{"formula": "CrVGeC", "sg": "P-3m1", "xc": "r²SCAN", "magnetic moment [μB per atom]": 0.00}
{"formula": "PtRb3O2", "sg": "Pnnm", "xc": "r2SCAN+rVV10", "average volume per atom [Å3/atom]": 24.4}
{"formula": "AlGa2Ni4Sc", "sg": "R-3m", "xc": "r²SCAN", "N(EF) [per eV per atom]": 0.47}
{"formula": "ZnHf4C2P", "sg": "P-6m2", "xc": "r²SCAN", "interband ε2 at 3 eV": 13, "interband ε2 at 5 eV": 8.6}
{"formula": "CoPt4Cu2", "sg": "Cmmm", "xc": "r²SCAN", "mean ε2 over 800–2500 nm (interband only, no Drude term)": 60}
{"formula": "Zn2NiSc", "sg": "F-43m", "xc": "r²SCAN", "real part of the dielectric constant at a wavelength of 633 nm": -9.1, "Im(ε) at 633 nm": 14}
{"formula": "C10H7F3N2O2S", "sg": "P-1", "xc": "r2SCAN+rVV10", "hull distance [meV/atom]": 361, "E_coh [eV/atom]": 4.94, "ρ [g/cc]": 1.81}
{"formula": "Pd3RhCa2Ge4", "sg": "P-4m2", "xc": "r²SCAN", "ħω_p (intraband, unscreened) [eV]": 4.53, "lowest bare plasma energy over all polarisations [eV]": 2.31, "position of the lowest plasmon resonance [eV]": 13.95, "plasmonic FOM (−Re ε/Im ε) at 633 nm": 0.61, "solar-weighted absorptance of an optically thick sample [%]": 35, "visible light transmittance of a 10 nm film [%]": 35}
{"formula": "BaTlLiCl4", "sg": "P21/m", "xc": "r2SCAN+rVV10", "EFG tensor eigenvalue Vzz for Li [×10²¹ V/m²]": -0.051, "EFG asymmetry parameter η at the Li site": 0.67, "size of the Li NMR quadrupolar coupling CQ [MHz]": 0.049, "frequency of the uppermost Li NQR line [MHz]": 0.026, "EFG tensor eigenvalue Vzz for Tl [×10²¹ V/m²]": -4.30, "EFG asymmetry parameter η at the Tl site": 0.34}
{"formula": "Ir2Sr3O7", "sg": "P2/c", "xc": "r2SCAN shifted to the HSE06 gap", "long-wavelength refractive index": 3.69, "electronic dielectric constant": 13.6, "long-wavelength refractive-index anisotropy": 1.440, "optical anisotropy Δn (589 nm)": 1.890, "energy at which direct absorption first reaches 1 per micrometre [eV]": 1.44, "theoretical offset of the absorption onset above the band gap [eV]": 0.09}
{"formula": "Al5InSc6", "sg": "Immm", "xc": "r²SCAN", "elastic modulus c44 [GPa]": 91.6, "elastic modulus c55 [GPa]": 11.5, "elastic modulus c66 [GPa]": 91.9}
{"formula": "PtRh6V2", "sg": "C2/m", "xc": "r²SCAN", "N(EF) [per eV per atom]": 1.08}
{"formula": "RhMg11La", "sg": "C2/m", "xc": "r²SCAN", "heat of formation [eV/atom]": -0.15}
{"formula": "Ga2CrTi3C2", "sg": "P3m1", "xc": "r²SCAN", "average Ti Bader charge [e]": 1.51, "average Cr Bader charge [e]": 1.00, "average Ga Bader charge [e]": -0.83, "average C Bader charge [e]": -1.93}
{"formula": "CuRh3La6", "sg": "P21/m", "xc": "r²SCAN", "ρλ product along the least favorable axis [×10⁻¹⁶ Ω m²]": 51.0}
{"formula": "HgNbZrC", "sg": "P-3m1", "xc": "r²SCAN", "reflectance at 450 nm [%]": 47, "reflectance at 550 nm [%]": 50, "reflectance at 633 nm [%]": 53, "reflectance at 650 nm [%]": 55}
{"formula": "BiCsSiO4", "sg": "P21/m", "xc": "r²SCAN", "electron effective mass along a direction 3° from [100] [m0]": 0.72, "me*[010] [m0]": 0.93, "electron effective mass at 3° from c* [m0]": 1.9}
{"formula": "YCm3(PO4)4", "sg": "Cm", "xc": "r²SCAN", "average volume per atom [Å3/atom]": 12.7}
{"formula": "Ga3AuSr3Ge2", "sg": "P-62m", "xc": "r²SCAN", "interband ε2 at 3 eV": 15, "interband ε2 at 5 eV": 5.3}
{"formula": "ScMgAu2Ga2", "sg": "P-3m1", "xc": "r²SCAN", "average Sc Bader charge [e]": 1.59, "average Mg Bader charge [e]": 1.62, "average Au Bader charge [e]": -1.61, "average Ga Bader charge [e]": 0.01}
{"formula": "MgScY2C", "sg": "P4/mmm", "xc": "r²SCAN", "mean ε2 over 800–2500 nm (interband only, no Drude term)": 18}
{"formula": "AgCsPS3", "sg": "C2/m", "xc": "r2SCAN+rVV10", "me*[010] [m0]": 0.27, "electron mass 5° off the c-axis [m0]": 0.41, "effective mass of electrons at an angle of 5° to the normal of the (100) plane [m0]": 4.5}
{"formula": "TiLiKS3", "sg": "C2/c", "xc": "r2SCAN shifted to the HSE06 gap", "theoretical offset of the absorption onset above the band gap [eV]": 0.02, "energy at which direct absorption first reaches 10 per micrometre [eV]": 2.60, "optical absorption coefficient for vertical transitions at a wavelength of 589 nm [per μm]": 2.2, "ideal solar cell efficiency η (thickness L = 0.5 μm, direct absorption) [%]": 21.2}
{"formula": "TaCuGaAl", "sg": "Pmmm", "xc": "r²SCAN", "avg. Bader vol. (Ta) [Å³]": 17.6, "avg. Bader vol. (Cu) [Å³]": 14.6, "avg. Bader vol. (Ga) [Å³]": 16.1, "avg. Bader vol. (Al) [Å³]": 10.0}